Computed values

delafossite CuEuO2; r2SCAN meta-GGA; highest magnetic moment on any atom 6.06 μ_B; μ_0M_s 1.07 T; absolute value of the spin polarization at EF 100 %; ferromagnetic stabilization energy relative to the lowest competing magnetic order 2 meV per magnetic atom
CuEr2O4 [I4/mmm]; r2SCAN meta-GGA (remark: 4f moments left out); highest magnetic moment on any atom 0.48 μ_B; μ_0M_s 0.00 T; ferromagnetic stabilization energy relative to the lowest competing magnetic order -46 meV per magnetic atom
AmCaH6Li2 [Fm-3m]; r2SCAN meta-GGA; highest magnetic moment on any atom 6.23 μ_B; μ_0M_s 0.84 T; absolute value of the spin polarization at EF 100 %; ferromagnetic stabilization energy relative to the lowest competing magnetic order 43 meV per magnetic atom
GdPbRh2 [Fm-3m]; r2SCAN meta-GGA; highest magnetic moment on any atom 7.02 μ_B; μ_0M_s 1.20 T; absolute value of the spin polarization at EF 29 %; ferromagnetic stabilization energy relative to the lowest competing magnetic order 4 meV per magnetic atom